First-principles data

Task: estimate the r²SCAN+rVV10 result for initially bare rutile TiO2(110), after adsorbing 1.7 HCl per nm² (1.15 nm² cell) (remark: from a provisional projection; sensitive to the slab's thickness).
Answer: mean Cl-Ti ICOHP (added Cl bonded to 1 Ti) -4.35 eV and mean Cl-Ti bond order ICOBI (added Cl bonded to 1 Ti) 0.89